Relaxed structures from a DFT study of these cases:
- a 2-atom Mn cluster on α-cristobalite SiO2(101) with 2.4 OSiMe3 and 2.4 OH per nm²
- a single Mn adatom on α-cristobalite SiO2(101) with 2.4 OSiMe3 and 2.4 OH per nm²
- a 3-atom Mn cluster on α-cristobalite SiO2(101) with 2.4 OSiMe3 and 2.4 OH per nm²
- a 4-atom Mn cluster on α-cristobalite SiO2(101) with 2.4 OSiMe3 and 2.4 OH per nm²
- a 5-atom Mn cluster on α-cristobalite SiO2(101) with 2.4 OSiMe3 and 2.4 OH per nm²
- a 6-atom Mn cluster on α-cristobalite SiO2(101) with 2.4 OSiMe3 and 2.4 OH per nm²

They can include metastable forms and reference structures, such as a clean host or a free molecule. Learned potentials proposed many of the starting structures, and made any amorphous part.

A slab (C12H48Mn6O64Si36, net moment 26 μB), relaxed in r2SCAN+rVV10 with the first 40 atoms held:
166
Lattice="12.8567 0 0 -2.0524 12.6918 0 0 0 30.6" pbc="T T F"
H 7.08 2.814 2
H 3.353 5.987 2
H -0.375 9.16 2
H 8.755 12.333 2
H 1.73 0.184 2.474
H 10.859 3.357 2.474
H 7.132 6.53 2.474
H 3.405 9.703 2.474
O 5.86 1.102 3.332
O 2.133 4.275 3.332
O 11.262 7.448 3.332
O 7.535 10.621 3.332
Si 6.589 2.542 3.355
Si 2.862 5.715 3.355
Si -0.866 8.888 3.355
Si 8.264 12.061 3.355
Si 2.254 0.294 3.843
O 9.266 0.518 3.774
Si 11.383 3.467 3.843
O 5.539 3.691 3.774
Si 7.656 6.64 3.843
O 1.812 6.864 3.774
Si 3.929 9.813 3.843
O 10.942 10.037 3.774
O 0 2.816 3.898
O 9.129 5.989 3.898
O 5.402 9.162 3.898
O 1.675 12.335 3.898
Si 5.232 0.017 4.345
O 2.383 1.84 4.29
Si 1.505 3.19 4.345
O 11.512 5.013 4.29
Si 10.634 6.363 4.345
O 7.785 8.186 4.29
Si 6.907 9.536 4.345
O 4.058 11.358 4.29
O 7.806 2.577 4.414
O 4.078 5.75 4.414
O 0.351 8.923 4.414
O 9.48 12.096 4.414
Si 9.104 1.722 4.838
Si 5.376 4.892 4.846
Si 1.649 8.07 4.839
O 10.41 2.671 4.866
O 6.681 5.845 4.865
O 2.957 9.016 4.864
Si 10.778 11.236 4.854
O -0.774 12.19 4.865
O 5.276 0.628 5.84
O 1.516 3.802 5.85
O 10.671 6.998 5.829
O 6.946 10.154 5.842
O 8.885 1.124 6.315
O 5.175 4.299 6.333
O 1.433 7.489 6.323
O 10.591 10.642 6.346
O 9.621 5.062 7.232
O 5.894 8.217 7.247
Si 4.843 0.182 7.329
O 0.497 1.882 7.303
Si 10.257 6.546 7.32
Si 6.515 9.706 7.332
O 2.128 11.401 7.252
Si 1.127 3.368 7.359
O 11.098 0.583 7.659
O 7.375 3.768 7.709
O 3.645 6.943 7.66
Si 9.598 1.158 7.76
Si 5.864 4.323 7.794
Si 2.145 7.522 7.769
O -0.106 10.1 7.792
Si -1.615 10.672 7.829
O 3.739 1.211 7.899
O 9.146 7.559 7.908
O 5.401 10.715 7.922
O 0.022 4.365 7.997
O 6.122 0.228 8.311
Si 12.554 0.885 8.3
O 9.674 2.666 8.345
O 2.426 3.432 8.313
Si 8.867 4.062 8.261
O 11.55 6.598 8.278
Si 5.114 7.227 8.264
O 7.777 9.756 8.333
Si 1.393 10.417 8.312
O 5.918 5.832 8.387
O 2.209 9.022 8.379
O -1.552 12.182 8.409
O 8.732 0.227 8.742
O 1.297 6.574 8.747
O 5.009 3.379 8.777
O 10.348 9.749 8.806
Si 5.322 12.047 8.841
Si 3.644 2.514 8.851
Si -0.075 5.73 8.865
Si 9.005 8.855 8.87
O 12.459 1.488 9.801
O 8.875 4.672 9.763
O 5.062 7.846 9.764
O 1.435 11.047 9.808
H 12.086 2.366 9.92
H 8.415 5.503 9.913
H 4.669 8.717 9.882
H 1.018 11.901 9.958
H 0.043 8.489 10.295
O 3.394 2.023 10.359
O -0.298 5.424 10.427
O 8.725 8.35 10.365
O 5.14 11.636 10.383
H 7.619 2.044 10.69
H 11.226 8.259 10.793
H 5.908 1.679 10.927
H 3.922 5.003 11.121
C -0.597 8.182 11.127
C 6.896 1.607 11.384
H 0.942 3.678 11.4
H 2.328 6.851 11.426
H 6.406 9.875 11.436
H 9.783 0.209 11.498
H 6.99 6.026 11.587
H 5.281 4.013 11.654
Si -0.107 6.485 11.712
Si 5.315 12.541 11.777
Si 3.201 2.731 11.858
C 4.243 4.277 11.872
Si 8.145 8.165 11.898
H -0.428 8.915 11.927
H 0.868 2.046 12.071
C 1.387 3.005 12.134
H 8.663 5.699 12.079
H 5.714 8.402 12.11
C 7.814 6.367 12.223
C 6.559 9.088 12.175
H 6.904 2.228 12.284
C 1.666 6.588 12.255
C 7.097 12.565 12.323
H 3.166 11.683 12.563
H 2.031 5.669 12.709
H 9.729 9.857 12.723
H 7.474 11.604 12.67
H 4.218 4.774 12.844
H 10.64 5.757 12.799
H 3.285 0.56 13.008
H 1.737 7.387 13.003
H 10.345 8.192 13.02
C 4.172 11.712 12.996
H 9.273 0.591 13.139
H 1.21 3.42 13.13
C 11.692 5.811 13.083
C 9.465 8.843 13.055
H 4.851 1.373 13.161
C 3.775 1.53 13.151
H 6.552 9.544 13.167
H 4.489 10.683 13.176
H 12.014 4.799 13.339
H 7.473 6.251 13.257
H 11.771 6.426 13.986
H 4.118 12.225 13.958
H 3.481 1.883 14.144
H 9.078 8.882 14.077
Mn 1.169 10.611 14.223
Mn -1.299 9.769 14.345
Mn -0.653 12.062 15.339
Mn 0.55 8.66 15.777
Mn -1.321 10.08 16.929
Mn 1.326 11.008 16.855

A slab (C12H48Mn6O64Si36, net moment 26 μB), relaxed in r2SCAN+rVV10 with the first 40 atoms held:
166
Lattice="12.8567 0 0 -2.0524 12.6918 0 0 0 30.6" pbc="T T F"
H 7.08 2.814 2
H 3.353 5.987 2
H -0.375 9.16 2
H 8.755 12.333 2
H 1.73 0.184 2.474
H 10.859 3.357 2.474
H 7.132 6.53 2.474
H 3.405 9.703 2.474
O 5.86 1.102 3.332
O 2.133 4.275 3.332
O 11.262 7.448 3.332
O 7.535 10.621 3.332
Si 6.589 2.542 3.355
Si 2.862 5.715 3.355
Si -0.866 8.888 3.355
Si 8.264 12.061 3.355
Si 2.254 0.294 3.843
O 9.266 0.518 3.774
Si 11.383 3.467 3.843
O 5.539 3.691 3.774
Si 7.656 6.64 3.843
O 1.812 6.864 3.774
Si 3.929 9.813 3.843
O 10.942 10.037 3.774
O 0 2.816 3.898
O 9.129 5.989 3.898
O 5.402 9.162 3.898
O 1.675 12.335 3.898
Si 5.232 0.017 4.345
O 2.383 1.84 4.29
Si 1.505 3.19 4.345
O 11.512 5.013 4.29
Si 10.634 6.363 4.345
O 7.785 8.186 4.29
Si 6.907 9.536 4.345
O 4.058 11.358 4.29
O 7.806 2.577 4.414
O 4.078 5.75 4.414
O 0.351 8.923 4.414
O 9.48 12.096 4.414
Si 9.104 1.722 4.837
Si 5.376 4.892 4.846
Si 1.649 8.069 4.839
O 10.41 2.671 4.866
O 6.681 5.845 4.865
O 2.957 9.016 4.865
Si 10.778 11.235 4.855
O -0.774 12.19 4.865
O 5.275 0.628 5.84
O 1.518 3.801 5.85
O 10.673 6.998 5.829
O 6.942 10.155 5.842
O 8.886 1.123 6.314
O 5.176 4.298 6.332
O 1.433 7.487 6.324
O 10.591 10.641 6.346
O 9.619 5.061 7.228
O 5.889 8.219 7.247
Si 4.842 0.183 7.33
O 0.498 1.881 7.304
Si 10.256 6.545 7.32
Si 6.511 9.707 7.332
O 2.126 11.402 7.255
Si 1.128 3.368 7.359
O 11.1 0.581 7.658
O 7.376 3.766 7.711
O 3.643 6.938 7.664
Si 9.6 1.157 7.758
Si 5.865 4.322 7.793
Si 2.144 7.52 7.77
O -0.107 10.097 7.795
Si -1.616 10.669 7.83
O 3.738 1.213 7.898
O 9.144 7.559 7.906
O 5.399 10.716 7.928
O 0.023 4.366 7.994
O 6.121 0.231 8.311
Si 12.555 0.883 8.299
O 9.677 2.666 8.342
O 2.426 3.434 8.315
Si 8.869 4.061 8.259
O 11.547 6.596 8.281
Si 5.113 7.226 8.264
O 7.775 9.756 8.331
Si 1.393 10.416 8.314
O 5.92 5.832 8.386
O 2.211 9.021 8.377
O -1.551 12.179 8.41
O 8.733 0.228 8.741
O 5.009 3.381 8.778
O 1.293 6.577 8.75
O 10.345 9.748 8.807
Si 5.322 12.051 8.844
Si 3.644 2.515 8.852
Si -0.077 5.729 8.865
Si 9.002 8.854 8.867
O 12.458 1.486 9.8
O 8.88 4.673 9.761
O 5.063 7.843 9.765
O 1.436 11.039 9.812
H 12.082 2.363 9.92
H 8.413 5.499 9.912
H 4.667 8.712 9.884
H 1.018 11.892 9.968
H 0.037 8.483 10.32
O 3.396 2.023 10.36
O -0.299 5.415 10.426
O 8.717 8.348 10.362
O 5.141 11.651 10.389
H 7.644 2.064 10.672
H 11.213 8.242 10.785
H 5.934 1.703 10.924
H 3.891 5.014 11.102
C -0.617 8.168 11.137
C 6.925 1.631 11.374
H 0.93 3.656 11.41
H 6.395 9.882 11.423
H 9.812 0.218 11.452
H 6.948 6.028 11.542
H 2.305 6.863 11.474
H 5.264 4.04 11.629
Si -0.129 6.469 11.719
Si 5.344 12.565 11.774
Si 3.202 2.736 11.857
C 4.226 4.295 11.854
Si 8.117 8.155 11.885
H -0.469 8.899 11.944
H 0.877 2.022 12.076
C 1.386 2.988 12.141
H 8.607 5.684 12.071
H 5.69 8.426 12.118
C 7.762 6.359 12.197
C 6.546 9.101 12.166
H 6.941 2.256 12.271
C 1.635 6.575 12.288
C 7.136 12.58 12.288
H 7.511 11.617 12.631
H 3.207 11.722 12.617
H 2.003 5.649 12.726
H 9.693 9.828 12.745
H 4.205 4.797 12.824
H 10.606 5.723 12.772
H 3.34 0.573 13.023
H 10.317 8.158 13.01
C 4.223 11.757 13.023
H 9.33 0.606 13.1
H 1.206 3.398 13.138
C 11.653 5.782 13.072
H 1.688 7.356 13.056
C 9.436 8.806 13.06
H 4.883 1.423 13.163
C 3.804 1.556 13.156
H 7.397 6.244 13.222
H 6.556 9.567 13.153
H 4.541 10.731 13.214
H 11.978 4.77 13.326
H 11.718 6.391 13.979
H 4.187 12.285 13.978
H 3.506 1.911 14.147
H 9.043 8.822 14.081
Mn 1.078 10.487 14.202
Mn -1.414 9.74 14.37
Mn -0.703 12.098 15.15
Mn 0.379 8.706 15.924
Mn 1.221 11.132 16.8
Mn -1.438 10.304 16.905

A slab (C12H48Mn6O64Si36, net moment 26 μB), relaxed in r2SCAN+rVV10 with the first 40 atoms held:
166
Lattice="12.8567 0 0 -2.0524 12.6918 0 0 0 30.6" pbc="T T F"
H 7.08 2.814 2
H 3.353 5.987 2
H -0.375 9.16 2
H 8.755 12.333 2
H 1.73 0.184 2.474
H 10.859 3.357 2.474
H 7.132 6.53 2.474
H 3.405 9.703 2.474
O 5.86 1.102 3.332
O 2.133 4.275 3.332
O 11.262 7.448 3.332
O 7.535 10.621 3.332
Si 6.589 2.542 3.355
Si 2.862 5.715 3.355
Si -0.866 8.888 3.355
Si 8.264 12.061 3.355
Si 2.254 0.294 3.843
O 9.266 0.518 3.774
Si 11.383 3.467 3.843
O 5.539 3.691 3.774
Si 7.656 6.64 3.843
O 1.812 6.864 3.774
Si 3.929 9.813 3.843
O 10.942 10.037 3.774
O 0 2.816 3.898
O 9.129 5.989 3.898
O 5.402 9.162 3.898
O 1.675 12.335 3.898
Si 5.232 0.017 4.345
O 2.383 1.84 4.29
Si 1.505 3.19 4.345
O 11.512 5.013 4.29
Si 10.634 6.363 4.345
O 7.785 8.186 4.29
Si 6.907 9.536 4.345
O 4.058 11.358 4.29
O 7.806 2.577 4.414
O 4.078 5.75 4.414
O 0.351 8.923 4.414
O 9.48 12.096 4.414
Si 5.372 4.893 4.844
Si 1.651 8.074 4.831
Si 10.774 11.238 4.847
Si 9.1 1.713 4.851
O 10.406 2.67 4.868
O 6.686 5.834 4.866
O 2.96 9.016 4.863
O -0.773 12.188 4.865
O 5.334 0.633 5.84
O 10.709 6.958 5.85
O 7.017 10.154 5.831
O 1.457 3.774 5.873
O 8.88 1.101 6.328
O 5.103 4.325 6.329
O 1.435 7.503 6.315
O 10.54 10.647 6.327
O 5.955 8.158 7.149
O 2.081 11.398 7.106
Si 4.846 0.146 7.299
O 9.652 5.017 7.261
Si 10.274 6.511 7.336
Si 6.556 9.654 7.291
O 0.416 1.897 7.386
Si 1.097 3.361 7.404
O 7.322 3.82 7.595
O 3.651 7.018 7.672
O -0.14 10.1 7.699
O 11.029 0.582 7.78
Si 9.507 1.103 7.818
Si 5.808 4.348 7.78
Si 2.149 7.578 7.755
O 5.392 10.643 7.806
Si -1.647 10.669 7.796
O 3.75 1.192 7.851
O 9.134 7.514 7.877
O 0.052 4.376 8.132
Si 8.786 4.045 8.21
Si 5.141 7.274 8.24
Si 1.349 10.463 8.21
O 2.437 3.401 8.304
O 6.052 0.076 8.371
Si 12.504 0.871 8.383
O 9.501 2.62 8.4
O 5.856 5.835 8.416
O 11.514 6.56 8.367
O 2.176 9.081 8.36
O 7.771 9.697 8.352
O -1.586 12.167 8.402
O 1.29 6.624 8.712
O 8.637 0.135 8.767
Si 3.656 2.479 8.826
O 5.014 3.357 8.768
O 10.355 9.71 8.766
Si 5.274 11.882 8.843
Si -0.054 5.772 8.941
Si 9.023 8.802 8.859
O 8.679 4.66 9.734
O 5.156 8.001 9.685
O 1.358 11.196 9.656
H 0.987 12.081 9.74
H 4.939 8.939 9.755
O 12.46 1.425 9.906
H 8.512 5.598 9.9
H 0.02 8.707 9.927
H 11.946 2.275 10.135
O 3.42 1.943 10.318
O 8.828 8.244 10.35
O 5.115 11.218 10.302
O -0.131 5.677 10.578
H 2.721 7.859 10.849
H 2.8 6.108 10.876
H 5.439 0.978 10.967
H 1.67 4.163 10.97
H -1.35 8.394 10.972
C -0.265 8.489 10.955
H 7.972 11.187 11.045
H 9.718 10.919 11.206
H 7.158 1.288 11.294
Mn 9.416 3.422 11.352
C 2.4 6.975 11.401
H 4.611 4.644 11.493
Si 0.54 6.93 11.554
H 0.021 9.35 11.565
H 2.372 10.573 11.589
C 6.254 0.783 11.663
C 8.745 10.735 11.674
Si 4.594 11.678 11.831
Si 3.314 2.588 11.856
H 0.898 2.824 11.873
C 1.729 3.545 11.864
H 6.053 8.608 11.855
Si 8.547 8.888 11.872
Mn 11.079 1.504 12.008
H 5.709 3.367 12.01
Mn 11.836 4.08 12.066
C 4.712 3.781 12.158
H 6.917 7.132 12.256
C 3.195 10.551 12.302
H 2.869 7.01 12.387
C 6.901 8.216 12.414
H 3.568 9.524 12.371
H 6.018 1.239 12.625
H 8.743 11.246 12.64
H 1.652 4.176 12.752
H 2.193 0.671 12.863
H 9.966 7.172 12.899
H 6.753 12.176 12.95
H 3.942 0.428 12.953
C 3.15 1.169 13.042
H 10.767 8.751 13.03
C 9.804 8.243 13.075
C 5.9 11.516 13.138
H 4.661 4.159 13.183
C 0.127 6.631 13.343
H 6.27 10.505 13.285
H 2.812 10.818 13.291
Mn 9.014 1.969 13.493
H 6.733 8.382 13.48
H -0.932 6.495 13.56
Mn 9.662 4.449 13.712
H 0.672 5.803 13.798
H 0.45 7.542 13.864
H 3.134 1.529 14.073
H 9.418 8.35 14.093
H 5.444 11.839 14.081
Mn 11.426 2.475 14.406

A slab (C12H48Mn6O64Si36, net moment 28 μB), relaxed in r2SCAN+rVV10 with the first 40 atoms held:
166
Lattice="12.8567 0 0 -2.0524 12.6918 0 0 0 30.6" pbc="T T F"
H 7.08 2.814 2
H 3.353 5.987 2
H -0.375 9.16 2
H 8.755 12.333 2
H 1.73 0.184 2.474
H 10.859 3.357 2.474
H 7.132 6.53 2.474
H 3.405 9.703 2.474
O 5.86 1.102 3.332
O 2.133 4.275 3.332
O 11.262 7.448 3.332
O 7.535 10.621 3.332
Si 6.589 2.542 3.355
Si 2.862 5.715 3.355
Si -0.866 8.888 3.355
Si 8.264 12.061 3.355
Si 2.254 0.294 3.843
O 9.266 0.518 3.774
Si 11.383 3.467 3.843
O 5.539 3.691 3.774
Si 7.656 6.64 3.843
O 1.812 6.864 3.774
Si 3.929 9.813 3.843
O 10.942 10.037 3.774
O 0 2.816 3.898
O 9.129 5.989 3.898
O 5.402 9.162 3.898
O 1.675 12.335 3.898
Si 5.232 0.017 4.345
O 2.383 1.84 4.29
Si 1.505 3.19 4.345
O 11.512 5.013 4.29
Si 10.634 6.363 4.345
O 7.785 8.186 4.29
Si 6.907 9.536 4.345
O 4.058 11.358 4.29
O 7.806 2.577 4.414
O 4.078 5.75 4.414
O 0.351 8.923 4.414
O 9.48 12.096 4.414
Si 9.104 1.727 4.829
Si 5.378 4.894 4.843
Si 1.647 8.064 4.84
O 10.414 2.669 4.867
O 6.683 5.846 4.865
O 2.955 9.012 4.865
Si 10.781 11.23 4.857
O -0.78 12.198 4.866
O 5.245 0.67 5.827
O 1.557 3.806 5.843
O 10.689 6.993 5.837
O 6.893 10.15 5.85
O 8.871 1.143 6.306
O 5.198 4.293 6.328
O 1.424 7.431 6.305
O 10.625 10.601 6.339
O 9.643 5.064 7.226
O 2.12 11.413 7.172
Si 4.834 0.186 7.314
O 0.506 1.913 7.306
Si 1.156 3.392 7.347
Si 10.27 6.553 7.334
O 5.855 8.231 7.291
Si 6.491 9.715 7.36
O 11.1 0.603 7.615
Si 9.595 1.173 7.738
O 7.407 3.781 7.732
O 3.63 6.865 7.662
Si 2.148 7.501 7.744
Si 5.895 4.337 7.783
O -0.067 10.087 7.844
Si -1.579 10.64 7.826
O 0.057 4.41 7.936
O 9.16 7.564 7.923
O 3.738 1.191 7.968
O 5.404 10.716 8.021
Si 12.56 0.868 8.226
O 6.133 0.246 8.263
O 9.71 2.673 8.345
O 2.441 3.434 8.323
Si 8.903 4.075 8.271
O 11.541 6.587 8.329
Si 5.079 7.217 8.29
O 2.284 9.02 8.253
O 7.801 9.773 8.298
Si 1.466 10.424 8.292
O -1.546 12.184 8.329
O 5.938 5.842 8.377
O 8.748 0.232 8.711
O 5.042 3.376 8.755
O 1.275 6.634 8.785
O 10.37 9.743 8.815
Si 3.675 2.535 8.857
Si -0.058 5.727 8.871
Si 9.004 8.869 8.878
Si 5.315 12.092 8.871
O 1.621 11.079 9.736
O 12.439 1.456 9.78
O 8.954 4.686 9.772
O 5.008 7.799 9.795
H 11.933 2.276 9.877
H 8.389 5.437 9.985
H 4.349 8.458 10.063
H 7.452 2.237 10.151
O 3.427 2.131 10.423
O -0.234 5.256 10.399
H 2.916 5.292 10.391
O 8.694 8.394 10.374
O 5.131 11.889 10.453
H 4.62 4.948 10.726
H -0.416 8.252 10.672
H 6.633 6.181 10.842
H 10.747 7.742 10.814
Mn 0.846 12.532 10.874
H 9.908 1.191 11.121
H 5.965 1.977 11.059
C 7.053 1.958 11.129
C 3.613 4.915 11.142
H 6.133 9.778 11.087
C -1.153 7.766 11.326
H 7.966 12.133 11.332
Mn 0.31 0.266 11.546
H 0.749 3.171 11.476
Si 7.675 0.278 11.64
Mn 2.103 10.206 11.622
C 9.546 0.348 11.716
Si 3.219 3.203 11.742
H 7.369 2.729 11.836
Si -0.503 6.095 11.818
C 7.148 6.416 11.775
Si 7.869 8.138 11.797
Mn -0.802 10.556 11.838
H 3.596 5.611 11.984
H 7.903 5.654 11.987
C 6.59 9.455 12.02
H 10.221 4.928 12.218
H 1.747 7.04 12.157
H -1.261 8.357 12.245
C 1.454 2.993 12.291
H 7.05 10.327 12.49
H 6.395 6.34 12.565
H 9.896 0.487 12.743
H 1.338 1.979 12.705
H 5.782 9.111 12.672
C 11.151 5.054 12.778
C 1.038 6.486 12.78
H 11.57 4.058 12.948
H 0.603 9.921 12.857
H 5.354 3.151 13.012
C 4.348 2.751 13.142
H 1.205 3.672 13.107
H 1.56 5.646 13.232
C 9.029 8.245 13.247
H 9.59 9.187 13.241
H 3.805 12.345 13.178
H 4.414 1.669 13.284
H 9.739 7.421 13.304
C 4.893 12.445 13.259
Mn 0.729 11.757 13.434
H 0.741 7.168 13.584
H 5.287 11.488 13.603
H 10.918 5.48 13.756
Mn 10.932 11.727 13.946
H 7.159 0.505 14.025
H 3.933 3.172 14.063
H 8.428 8.229 14.161

A slab (C12H48Mn6O64Si36, net moment 8 μB), relaxed in PBEsol with the first 40 atoms held:
166
Lattice="12.8567 0 0 -2.0524 12.6918 0 0 0 30.6" pbc="T T F"
H 7.08 2.814 2
H 3.353 5.987 2
H -0.375 9.16 2
H 8.755 12.333 2
H 1.73 0.184 2.474
H 10.859 3.357 2.474
H 7.132 6.53 2.474
H 3.405 9.703 2.474
O 5.86 1.102 3.332
O 2.133 4.275 3.332
O 11.262 7.448 3.332
O 7.535 10.621 3.332
Si 6.589 2.542 3.355
Si 2.862 5.715 3.355
Si -0.866 8.888 3.355
Si 8.264 12.061 3.355
Si 2.254 0.294 3.843
O 9.266 0.518 3.774
Si 11.383 3.467 3.843
O 5.539 3.691 3.774
Si 7.656 6.64 3.843
O 1.812 6.864 3.774
Si 3.929 9.813 3.843
O 10.942 10.037 3.774
O 0 2.816 3.898
O 9.129 5.989 3.898
O 5.402 9.162 3.898
O 1.675 12.335 3.898
Si 5.232 0.017 4.345
O 2.383 1.84 4.29
Si 1.505 3.19 4.345
O 11.512 5.013 4.29
Si 10.634 6.363 4.345
O 7.785 8.186 4.29
Si 6.907 9.536 4.345
O 4.058 11.358 4.29
O 7.806 2.577 4.414
O 4.078 5.75 4.414
O 0.351 8.923 4.414
O 9.48 12.096 4.414
Si 1.653 8.071 4.846
Si 9.105 1.713 4.865
O 10.412 2.674 4.883
Si 5.373 4.892 4.859
O 6.693 5.833 4.883
O 2.966 9.017 4.881
Si 10.776 11.237 4.856
O -0.766 12.187 4.881
O 7.021 10.145 5.843
O 5.321 0.625 5.855
O 1.471 3.78 5.877
O 10.722 6.962 5.859
O 1.423 7.5 6.339
O 10.522 10.637 6.338
O 8.897 1.123 6.362
O 5.086 4.347 6.359
O 9.545 5.059 7.228
O 5.855 8.211 7.187
O 2.024 11.43 7.156
Si 4.808 0.179 7.33
O 0.377 1.892 7.341
Si 10.223 6.533 7.336
Si 6.518 9.689 7.311
Si 1.054 3.36 7.399
O 7.251 3.804 7.695
O -0.171 10.073 7.742
Si 5.748 4.393 7.839
O 3.587 6.988 7.782
Si 2.09 7.586 7.809
Si -1.67 10.685 7.816
O 5.383 10.737 7.787
O 11.005 0.605 7.905
Si 9.493 1.166 7.876
O 3.727 1.259 7.862
O 9.091 7.566 7.852
O -0.021 4.394 8.069
Si 8.735 4.095 8.238
Si 5.084 7.32 8.313
Si 1.308 10.479 8.265
O 5.999 0.116 8.431
Si 12.515 0.904 8.429
O 9.504 2.699 8.432
O 2.35 3.422 8.371
O 11.409 6.537 8.444
O 2.152 9.096 8.406
O 7.714 9.715 8.406
O -1.57 12.191 8.396
O 5.843 5.891 8.463
O 8.585 0.236 8.838
O 1.184 6.661 8.774
O 10.315 9.753 8.812
Si 3.59 2.513 8.887
O 4.92 3.447 8.853
Si 8.989 8.825 8.885
Si 5.249 11.938 8.873
Si -0.131 5.741 8.959
O 8.633 4.836 9.732
O 1.312 11.19 9.73
H 8.551 5.813 9.799
O 5.103 8.066 9.758
H 4.986 9.037 9.802
H 0.935 12.085 9.81
O -0.227 1.489 9.924
H 0.407 8.712 10.168
O 5.128 11.214 10.317
O 3.356 1.93 10.367
H 11.882 1.985 10.392
O 8.823 8.201 10.364
O -0.198 5.531 10.609
H 2.742 5.752 10.702
H 5.403 0.929 11.048
H 2.905 7.481 11.021
H -1.136 8.337 10.97
H 7.859 11.127 11.049
C -0.045 8.37 11.106
H 9.633 10.957 11.15
C 2.468 6.548 11.41
H 7.088 1.303 11.541
Mn 9.019 3.916 11.482
H 1.519 4.112 11.611
Si 0.62 6.718 11.626
H 2.436 10.439 11.566
C 8.682 10.721 11.658
C 6.184 0.708 11.791
H 0.709 2.532 11.872
Mn 11.537 4.196 11.9
H 6.142 8.304 11.878
Si 8.589 8.875 11.903
H 0.185 9.125 11.875
Si 4.609 11.617 11.877
Si 3.163 2.316 11.991
H 4.367 4.463 12.034
Mn 10.301 2.294 12.088
C 1.539 3.183 12.197
H 5.535 3.158 12.333
H 3.679 9.379 12.302
C 3.262 10.401 12.292
H 2.948 6.327 12.376
C 4.506 3.491 12.536
C 7.008 8.118 12.528
H 7.169 7.024 12.567
H 8.689 11.255 12.621
H 2.057 0.246 12.696
H 1.767 12.669 12.672
H 5.845 1.06 12.778
C 3.034 0.704 12.919
H 10.891 8.845 12.924
H 10.079 7.239 12.988
C 9.929 8.337 13.073
H 6.684 12.305 13.065
H 6.444 10.529 13.217
C 5.935 11.501 13.173
H 1.379 3.432 13.259
Mn 9.854 4.676 13.331
H 2.861 10.598 13.3
C 0.231 6.426 13.421
Mn 8.499 2.69 13.646
H 4.417 3.674 13.621
H 6.775 8.443 13.555
H -0.825 6.585 13.685
H 0.53 5.434 13.792
H 3.067 0.89 14.005
H 0.838 7.183 13.956
H 9.59 8.543 14.103
H 5.43 11.658 14.143
Mn 11.279 2.915 14.193
